Simulation summary

TaMo2S6 (#8) by r2SCAN with spin-orbit coupling -> average spin splitting at the Fermi level (r2SCAN) 126 meV